Calculated properties

rev-vdW-DF2//r2SCAN+rVV10 gives the reaction Mg(Me2amd)* + H(Me2amd)(g) → Mg(Me2amd)2* + H* (on O) (Me2amd = N,N'-dimethylacetamidinate) at a top Mg atom (originally bonded to 5 O) on bare MgO(100) (1.41 nm² cell) (remark: not checked against measurements; a state may be metastable) a reaction energy of the ligand's uptake of -0.12 eV. rev-vdW-DF2//r2SCAN+rVV10 gives the reaction InCl2* + F* + HCl(g) → InCl3* + HF(g) at a top In atom (originally bonded to 3 O and 3 F) on fluorine-terminated bixbyite-type In2O3(111) with a F surface density of 3.4 nm⁻² (lateral cell area of 1.78 nm²) (remark: not checked against measurements; a state may be metastable) a reaction energy of the ligand's uptake of -0.28 eV. rev-vdW-DF2//r2SCAN+rVV10 predicts that the reaction Hf(CH3)2* + F* + Al(CH3)3(g) → Hf(CH3)3* + AlF(CH3)2(g) at a top Hf atom (originally bonded to 6 F) on a-HfF4 (lateral cell area of 1.39 nm²) (remark: not checked against measurements; one site of one small amorphous model) has a reaction energy of the ligand's uptake of 0.71 eV. RPBE//r2SCAN+rVV10 gives the reaction Hf* + F* + Al(CH3)3(g) → Hf(CH3)* + AlF(CH3)2(g) at a top Hf atom (originally bonded to already come out onto the surface, 6.3 Å from its site, and has 6 F) on F-covered monoclinic HfO2(-111), 18.3 F atoms/nm² (for a reconstructed variant of the surface, lateral cell area 1.31 nm²) (remark: not checked against measurements; the surface has many rebuilt forms, and lower ones may exist; the surface is metastable, as it has a lower form) a reaction energy of the ligand's uptake of 0.26 eV. HSE06-D3(BJ)//r2SCAN+rVV10 gives the reaction ZnCl2* + THF(g) → ZnCl2(THF)* at a top Zn atom (originally bonded to 3 O) on clean w-ZnO(10-10) (lateral cell area of 1.34 nm²) (remark: not checked against measurements; a state may be metastable) a reaction energy of the ligand's uptake of -0.93 eV. RPBE//r2SCAN+rVV10 gives the reaction AlCl2* + F* + HCl(g) → AlCl3* + HF(g) at a top Al atom (originally bonded to 5 F) on alpha-AlF3(11-20) (lateral cell area of 1.39 nm²) (remark: not checked against measurements; a state may be metastable) a reaction energy of the ligand's uptake of 1.10 eV. RPBE//r2SCAN+rVV10 predicts that the reaction Al(acnac)* + F* + Hacnac(g) → Al(acnac)2* + HF(g) (acnac = 4-iminopent-2-en-2-olate) at a top Al atom (originally bonded to 3 O and 3 F) on fluorinated (0001)-oriented alpha-phase Al2O3, fluorine areal density 15.3×10¹⁴ cm⁻² (lateral cell area of 1.37 nm²) (remark: not checked against measurements; a state may be metastable; crowded by its periodic images) has a reaction energy of the ligand's uptake of 0.55 eV. HSE06-D3(BJ)//r2SCAN+rVV10 predicts that the reaction In* + F* + HNMe2(g) → In(NMe2)* + HF(g) at a top In atom (originally bonded to 6 F) on InF3 (01-12) (lateral cell area of 1.17 nm²) (remark: not checked against measurements) has a reaction energy of the ligand's uptake of 0.21 eV. RPBE//r2SCAN+rVV10 gives the reaction Mg* + Cl* + CH4(g) → Mg(CH3)* + HCl(g) at a top Mg atom (originally bonded to 5 Cl) on MgCl2(10-14) (1.56 nm² cell) (remark: not checked against measurements) a reaction energy of the ligand's uptake of 2.70 eV. RPBE//r2SCAN+rVV10 gives the reaction Zr* + F* + CH4(g) → Zr(CH3)* + HF(g) at a top Zr atom (originally bonded to 6 F) on amorphous ZrF4 (1.39 nm² cell) (remark: not checked against measurements; one site of one small amorphous model) a reaction energy of the ligand's uptake of 2.35 eV. ωB97M-V//r2SCAN+rVV10 predicts that the reaction MgCl* + F* + HCl(g) → MgCl2* + HF(g) at a top Mg atom (originally bonded to 5 F) on MgF2 (110) (lateral cell area of 1.58 nm²) (remark: not checked against measurements; a state may be metastable) has a reaction energy of the ligand's uptake of 0.22 eV. r2SCAN+rVV10 gives the reaction ZnCl* + F* + SiCl4(g) → ZnCl2* + SiFCl3(g) at a top Zn atom (originally bonded to 5 F) on ZnF2 (110) (lateral cell area of 1.65 nm²) (remark: not checked against measurements; a state may be metastable) a reaction energy of the ligand's uptake of -0.85 eV. HSE06-D3(BJ)//r2SCAN+rVV10 predicts that the reaction Hf(py)* + pyridine(g) → Hf(py)2* (py = pyridine) at a top Hf atom (originally bonded to already come out onto the surface, 6.3 Å from its site, and has 6 F) on fluorinated monoclinic HfO2(-111), with 18.3 F per nm² (in a rebuilt form of the surface, 1.31 nm² cell) (remark: not checked against measurements; crowded by its periodic images; the surface has many rebuilt forms, and lower ones may exist; the surface is metastable, as it has a lower form) has a reaction energy of the ligand's uptake of -1.85 eV. HSE06-D3(BJ)//r2SCAN+rVV10 predicts that the reaction Hf* + F* + CH4(g) → Hf(CH3)* + HF(g) at a top Hf atom (originally bonded to 6 F) on a-HfOF2 (lateral cell area of 1.39 nm²) (remark: not checked against measurements; one site of one small amorphous model) has a reaction energy of the ligand's uptake of 2.26 eV. RPBE//r2SCAN+rVV10 gives the reaction Ga* + F* + Al(CH3)3(g) → Ga(CH3)* + AlF(CH3)2(g) at a top Ga atom (originally bonded to 5 F) on 5-coordinated surface site of GaF3 (01-12) (lateral cell area of 2.01 nm²) (remark: not checked against measurements; a state may be metastable) a reaction energy of the ligand's uptake of -0.38 eV. rev-vdW-DF2//r2SCAN+rVV10 predicts that the reaction Zr(CH3)3* + F* + Al(CH3)3(g) → Zr(CH3)4* + AlF(CH3)2(g) at the added Zr atom (originally bonded to 6 F) on (100) surface of β-ZrF4 with one ZrF4 unit added (lateral cell area of 1.54 nm²) (remark: not checked against measurements) has a reaction energy of the ligand's uptake of 0.67 eV.